clean (110) surface of tungsten, H2O adsorbed on a full inhibitor layer of butanoic acid (bound by nPrCOOH → C4H7O* + O* + ½ H2; 4.0 per nm²), 1.48 nm² of surface per supercell / rev-vdW-DF2//r2SCAN+rVV10 (remark: r2SCAN+rVV10 missed its lab check on layers' densities and losses) / energy of molecular adsorption, with negative values meaning bound -0.39 eV
clean (0001) surface of ruthenium, bis(ethylcyclopentadienyl)ruthenium adsorbed on a full inhibitor layer of phenol (bound by phenol → C6H5O* + ½ H2; 2.5 per nm²), less one molecule per cell,, 1.57 nm² of surface per supercell / rev-vdW-DF2//r2SCAN+rVV10 (remark: not checked against measurements) / energy of molecular adsorption, with negative values meaning bound -0.88 eV
SiO₂ (amorphous, dried, strained exposed Si, 1.4 free OH/nm²), bis(ethylcyclopentadienyl)ruthenium adsorbed on a full inhibitor layer of aniline (bound by aniline → C6H6N* + H*; 1.4 per nm²), less one molecule per cell,, 1.45 nm² of surface per supercell / HSE06-D3(BJ)//r2SCAN+rVV10 (remark: not checked against measurements; crowded by its periodic images; one patch of a glass that a learned potential made; the slab has a lower form) / energy of molecular adsorption, with negative values meaning bound -1.24 eV
Si₀.₅Ge₀.₅(100) surface in which each Si–Ge dimer has OH on Si and H on Ge, with the OH alternating between the two sides of the row, MoF6 adsorbed, 1.22 nm² of surface per supercell / HSE06-D3(BJ)//r2SCAN+rVV10 (remark: not checked against measurements; an electron probably moves on adsorption; its electronic state is in doubt; one random arrangement of the alloy) / energy of molecular adsorption, with negative values meaning bound -1.07 eV
clean TiN(100) surface, MoO2Cl2 adsorbed on a full inhibitor layer of 1,2-ethanedithiol (bound by ethanedithiol → C2H5S2* + ½ H2; 3.4 per nm²), less one molecule per cell,, 1.78 nm² of surface per supercell / rev-vdW-DF2//r2SCAN+rVV10 (remark: not checked against measurements; the reference layer relaxed to a lower form) / energy of molecular adsorption, with negative values meaning bound -2.56 eV
amorphous HfO₂ with 6.7 OH/nm², trimethylindium adsorbed on a full inhibitor layer of butanethiol (bound by BuSH + OH* → C4H9S* + H2O; 3.3 per nm²), 1.19 nm² of surface per supercell / optB88-vdW//r2SCAN+rVV10 (remark: not checked against measurements; one patch of a glass that a learned potential made) / energy of molecular adsorption, with negative values meaning bound -0.98 eV
bare Cu(111), bis(hexafluoroacetylacetonato)copper adsorbed on a full inhibitor layer of aniline (bound by aniline → C6H6N* + ½ H2; 5.4 per nm²), less one molecule per cell,, 1.48 nm² cell / r2SCAN+rVV10 (remark: not checked against measurements; crowded by its periodic images) / energy of molecular adsorption, with negative values meaning bound -0.96 eV
Si(100)-(2×1), with one Cl on each dimer atom, tetrakis(ethylmethylamido)hafnium adsorbed, 1.18 nm² cell / HSE06-D3(BJ)//r2SCAN+rVV10 (remark: not checked against measurements; an electron probably moves on adsorption; crowded by its periodic images) / energy of molecular adsorption, with negative values meaning bound -0.81 eV
clean (110) surface of molybdenum, tris(tert-butoxy)(hydroxy)silane adsorbed on a full inhibitor layer of butanethiol (bound by BuSH → C4H9S* + ½ H2; 5.9 per nm²), 1.54 nm² of surface per supercell / r2SCAN+rVV10 (remark: not checked against measurements) / energy of molecular adsorption, with negative values meaning bound -0.64 eV
non-crystalline Si₃N₄ with 4.3 surface NH₂ and 4.3 surface NH per square nanometer, bis(ethylcyclopentadienyl)ruthenium adsorbed on a full inhibitor layer of phenol (bound by phenol → C6H5O* + H*; 1.7 per nm²), 1.16 nm² of surface per supercell / r2SCAN+rVV10 (remark: not checked against measurements; one patch of a glass that a learned potential made; the slab has a lower form) / energy of molecular adsorption, with negative values meaning bound -1.07 eV
bare a-Al₂O₃, tricarbonyl(trimethylenemethane)ruthenium adsorbed on a full inhibitor layer of aniline (bound by aniline → C6H6N* + H*; 2.7 per nm²), less one molecule per cell,, 1.11 nm² of surface per supercell / HSE06-D3(BJ)//r2SCAN+rVV10 (remark: not checked against measurements; one patch of a glass that a learned potential made) / energy of molecular adsorption, with negative values meaning bound -1.08 eV
bare C54-TiSi2(001), H2 adsorbed on a full inhibitor layer of aniline (bound by aniline → C6H6N* + H*; 4.5 per nm²), 1.57 nm² cell / RPBE//r2SCAN+rVV10 (remark: r2SCAN+rVV10 missed its lab check on layers' densities and losses; the slab has a lower form) / energy of molecular adsorption, with negative values meaning bound 0.18 eV
Cu₂O(100) terminated by 5.6 bridging OH per nm² (native Cu oxide model) with the chemisorbed product of MoF₆ at O-H*, namely O-MoF₅*, after HF is eliminated, H2 adsorbed, 1.43 nm² of surface per supercell / optB88-vdW//r2SCAN+rVV10 (remark: not checked against measurements; the precursor's own reaction is doubtful) / energy of molecular adsorption, with negative values meaning bound -0.07 eV
distorted cubic TaN(100), bare, bis(tert-butylimido)bis(dimethylamido)molybdenum adsorbed, 1.54 nm² of surface per supercell / r2SCAN+rVV10 (remark: not checked against measurements; a structure isn't fully relaxed; the adsorbed molecule has a nearly broken bond; the ideal slab's distortion is peculiar to this cell) / energy of molecular adsorption, with negative values meaning bound -6.69 eV